First-principles data

Task: estimate the r2SCAN result for Sc11Nb3O24 [P1] (remark: signs depend on the cell's orientation).
Answer: Pockels coefficient (r21) 0.70 pm/V, Pockels coefficient (r11) -0.68 pm/V, Pockels coefficient (r41) -0.57 pm/V, Pockels coefficient (r61) 0.48 pm/V, Pockels coefficient (r31) -0.33 pm/V and Pockels coefficient (r42) -0.29 pm/V

Task: estimate the r2SCAN result for SrAg2GeSeS3 [P1] (remark: signs depend on the cell's orientation).
Answer: Pockels coefficient (r43) 3.64 pm/V, Pockels coefficient (r11) -2.58 pm/V, Pockels coefficient (r53) 2.57 pm/V, Pockels coefficient (r22) -2.00 pm/V, Pockels coefficient (r21) 1.77 pm/V and Pockels coefficient (r62) 1.65 pm/V

Task: estimate the r2SCAN and r2SCAN+rVV10 result for ZnAl2Te2Se2 [P1] (remark: signs depend on the cell's orientation).
Answer: Pockels coefficient (r31) -0.25 pm/V, Pockels coefficient (r33) 0.17 pm/V, Pockels coefficient (r21) 0.16 pm/V, Pockels coefficient (r12) -0.10 pm/V, Pockels coefficient (r62) 0.09 pm/V and Pockels coefficient (r61) -0.08 pm/V

Q: What does r2SCAN give for Ag2CdZn3Ga2S8 [P1] (remark: signs depend on the cell's orientation)?
A: The Pockels coefficient (r52) is -0.03 pm/V, the Pockels coefficient (r32) is -0.02 pm/V, the Pockels coefficient (r12) is -0.02 pm/V, the Pockels coefficient (r63) is -0.01 pm/V, the Pockels coefficient (r61) is 0.01 pm/V and the Pockels coefficient (r33) is -0.01 pm/V.

Task: estimate the r2SCAN and r2SCAN+rVV10 result for BaBi2F12 [P1] (remark: signs depend on the cell's orientation).
Answer: Pockels coefficient (r32) 0.80 pm/V, Pockels coefficient (r31) 0.73 pm/V, Pockels coefficient (r62) 0.62 pm/V, Pockels coefficient (r52) -0.29 pm/V, Pockels coefficient (r43) -0.07 pm/V and Pockels coefficient (r41) 0.02 pm/V

Task: estimate the r2SCAN and r2SCAN+rVV10 result for InSe3 [P1] (remark: signs depend on the cell's orientation).
Answer: Pockels coefficient (r32) 3.23 pm/V, Pockels coefficient (r21) -3.19 pm/V, Pockels coefficient (r23) -2.93 pm/V, Pockels coefficient (r53) -2.92 pm/V, Pockels coefficient (r61) 2.40 pm/V and Pockels coefficient (r13) -2.22 pm/V

Q: What does r2SCAN give for ZnInF4 [P1] (remark: signs depend on the cell's orientation)?
A: The Pockels coefficient (r61) is -1.92 pm/V, the Pockels coefficient (r21) is -1.68 pm/V, the Pockels coefficient (r13) is -1.54 pm/V, the Pockels coefficient (r11) is -0.79 pm/V, the Pockels coefficient (r41) is 0.72 pm/V and the Pockels coefficient (r33) is 0.62 pm/V.

Q: What does r2SCAN give for Cd3ZnS4 [P-43m] (remark: signs depend on the cell's orientation)?
A: The Pockels coefficient (r41) is -2.96 pm/V.